DFT results

Compound, Symmetry, System, measured, Theory, Result
anorpiment (arsenious sulfide), No. 2, -, "As2S3 (phase not stated): density = 3490 kg/m³, cohesive energy = 3.32 eV per atom (heats of formation)", r2SCAN+rVV10, density ρ 3.31 g cm⁻³; energy above the lowest-energy combination of other phases 6 meV per atom; cohesive energy per atom 3.24 eV atom⁻¹
Sc₂BiSe, No. 187, -, -, r2SCAN+rVV10, density ρ 6.58 g cm⁻³; energy above the lowest-energy combination of other phases 66 meV per atom; cohesive energy per atom 4.72 eV atom⁻¹; DOS(EF) 0.49 per eV per atom
La7MnTa8O8N16, P1, -, -, hybrid DFT (HSE06), density ρ 8.88 g cm⁻³; energy above the lowest-energy combination of other phases 80 meV per atom
Sc2Zr3C4, C2/m, -, -, DFT (r2SCAN), density ρ 5.21 g cm⁻³; energy above the lowest-energy combination of other phases 16 meV per atom; cohesive energy per atom 7.02 eV atom⁻¹; DOS(EF) 0.27 per eV per atom
Ag₁₆CuCd₈Si₇O₃₂, No. 1, -, -, DFT (r2SCAN), density ρ 6.53 g cm⁻³; energy above the lowest-energy combination of other phases 80 meV per atom; cohesive energy per atom 4.18 eV atom⁻¹
Ti₁₈Si₃₆As, No. 8, treated as non-magnetic, -, DFT (r2SCAN), density ρ 4.09 g cm⁻³; cohesive energy per atom 5.08 eV atom⁻¹; DOS(EF) 0.314 per eV per atom
MgCdS₂, No. 166, -, -, r2SCAN+rVV10, density ρ 4.43 g cm⁻³; cohesive energy per atom 3.53 eV atom⁻¹
CuS₂ (copper disulphide), No. 58, -, "CuS2 (pyrite type, Pa-3): density = 4.24 g/cm³", DFT (r2SCAN), density ρ 4.32 g cm⁻³; energy above the lowest-energy combination of other phases 7 meV per atom; cohesive energy per atom 3.44 eV atom⁻¹; DOS(EF) 0.42 per eV per atom
B2 YAl, -, -, YAl (Cmcm): density = 3.921 g/cm³ (X-ray density), DFT-PBEsol, density ρ 4.25 g cm⁻³; energy above the lowest-energy combination of other phases 11 meV per atom; DOS(EF) 0.33 per eV per atom
antiperovskite Ca3PbO, Pm-3m, -, -, DFT (r2SCAN), density ρ 5.05 g cm⁻³; energy above the lowest-energy combination of other phases -47 meV per atom; cohesive energy per atom 4.15 eV atom⁻¹
Ni₃IrSi₂, No. 26, -, -, DFT (r2SCAN), density ρ 10.16 g cm⁻³; energy above the lowest-energy combination of other phases 0 meV per atom; cohesive energy per atom 5.62 eV atom⁻¹; DOS(EF) 0.27 per eV per atom
scheelite-type PbWO4, I41/a, -, density = 8.46 g/cm³ (given as specific gravity), DFT (r2SCAN), density ρ 8.35 g cm⁻³; energy above the lowest-energy combination of other phases -66 meV per atom; cohesive energy per atom 5.75 eV atom⁻¹
Al₂S₃ (dialuminum trisulfide), No. 166, -, "Al2S3 (hexagonal, P63mc): density = 2.37 g/cm³", r2SCAN+D4, density ρ 2.70 g cm⁻³; energy above the lowest-energy combination of other phases 77 meV per atom
U2Pt2In, P42/mnm, no spin, -, DFT (r2SCAN), density ρ 15.43 g cm⁻³; cohesive energy per atom 5.50 eV atom⁻¹; DOS(EF) 1.592 per eV per atom
Ag₂SiP₂, No. 122, -, -, DFT (r2SCAN), density ρ 5.53 g cm⁻³; energy above the lowest-energy combination of other phases -15 meV per atom; cohesive energy per atom 3.55 eV atom⁻¹
AgSbSe2, R-3m, -, density = 6.6 g/cm³ (rhombohedral), DFT (r2SCAN), density ρ 6.75 g cm⁻³; energy above the lowest-energy combination of other phases 31 meV per atom; cohesive energy per atom 2.83 eV atom⁻¹; DOS(EF) 0.01 per eV per atom
YB3O6, C2, -, -, DFT (r2SCAN), density ρ 3.05 g cm⁻³; energy above the lowest-energy combination of other phases 37 meV per atom; cohesive energy per atom 6.90 eV atom⁻¹
PuGa₄, No. 74, -, -, DFT (r2SCAN), density ρ 9.21 g cm⁻³; energy above the lowest-energy combination of other phases 20 meV per atom; cohesive energy per atom 3.30 eV atom⁻¹; DOS(EF) 0.47 per eV per atom
CrP₂ (chromium diphosphide), No. 12, -, -, DFT (r2SCAN), density ρ 5.03 g cm⁻³; energy above the lowest-energy combination of other phases 82 meV per atom; cohesive energy per atom 3.77 eV atom⁻¹; DOS(EF) 0.20 per eV per atom
BaLaAgTe₃, No. 63, -, -, DFT (r2SCAN), density ρ 6.06 g cm⁻³; energy above the lowest-energy combination of other phases -42 meV per atom; cohesive energy per atom 4.18 eV atom⁻¹
Mg2Al2S5, P-3m1, -, -, DFT (r2SCAN), density ρ 2.40 g cm⁻³; energy above the lowest-energy combination of other phases 22 meV per atom; cohesive energy per atom 4.25 eV atom⁻¹
LiSc₃Te₄, No. 139, -, -, r2SCAN+rVV10, density ρ 5.39 g cm⁻³; energy above the lowest-energy combination of other phases 40 meV per atom; cohesive energy per atom 4.38 eV atom⁻¹; DOS(EF) 0.52 per eV per atom
AcIr₂Ga₂, No. 129, -, -, DFT (r2SCAN), density ρ 12.67 g cm⁻³; energy above the lowest-energy combination of other phases 14 meV per atom; cohesive energy per atom 5.48 eV atom⁻¹; DOS(EF) 0.38 per eV per atom
Hg₂ZnTe₂S, No. 36, -, -, r2SCAN+rVV10, density ρ 7.23 g cm⁻³; energy above the lowest-energy combination of other phases 95 meV per atom; cohesive energy per atom 2.21 eV atom⁻¹
Ti₃TaAl₂C₂, No. 156, -, -, DFT (r2SCAN), density ρ 6.00 g cm⁻³; energy above the lowest-energy combination of other phases 2 meV per atom; cohesive energy per atom 6.32 eV atom⁻¹; DOS(EF) 0.34 per eV per atom
Ca₅Cr₃O₁₂, No. 62, -, -, DFT (r2SCAN), density ρ 3.30 g cm⁻³; energy above the lowest-energy combination of other phases -1 meV per atom; cohesive energy per atom 5.51 eV atom⁻¹; DOS(EF) 0.29 per eV per atom
MnIrO₄, No. 65, -, -, DFT (r2SCAN), density ρ 8.56 g cm⁻³; energy above the lowest-energy combination of other phases 35 meV per atom; cohesive energy per atom 5.06 eV atom⁻¹; DOS(EF) 0.26 per eV per atom
Ag₂MgGeO₄, No. 82, -, -, DFT (r2SCAN), density ρ 5.69 g cm⁻³; energy above the lowest-energy combination of other phases 44 meV per atom; cohesive energy per atom 4.30 eV atom⁻¹
high-pressure monoclinic niobium trisulphide, -, -, "NbS3 (distorted ZrSe3 type, P-1): density = 4.143 g/cm³", r2SCAN+D4, density ρ 4.13 g cm⁻³; energy above the lowest-energy combination of other phases -30 meV per atom; DOS(EF) 0.11 per eV per atom
Cr5Al2C3, R-3m, -, -, DFT (r2SCAN), density ρ 5.36 g cm⁻³; energy above the lowest-energy combination of other phases 18 meV per atom; cohesive energy per atom 4.83 eV atom⁻¹; DOS(EF) 0.49 per eV per atom
Dy2Tm3S6, C2/m, -, -, DFT (r2SCAN), density ρ 7.04 g cm⁻³; energy above the lowest-energy combination of other phases -3 meV per atom; DOS(EF) 0.33 per eV per atom
Lu2ReC2, Pnma, -, -, DFT (r2SCAN), density ρ 12.11 g cm⁻³; energy above the lowest-energy combination of other phases -43 meV per atom; cohesive energy per atom 6.87 eV atom⁻¹; DOS(EF) 0.32 per eV per atom